Computed values

crystal	method	remark	ΔE_r (each adsorbed species calculated separately) [eV]
dissociation of adsorbed CH3CH into adsorbed CH2CH and H on Ru(10-15)	rev-vdW-DF2	not checked against measurements	-0.38
surface reaction MoO2I2* + H* ⟶ MoO2I* + HI* on the Mo(110) slab	r2SCAN+rVV10//rev-vdW-DF2	this method puts whole depositions too far uphill; a bond is so stretched that an adsorbate may be little more than its pieces	2.36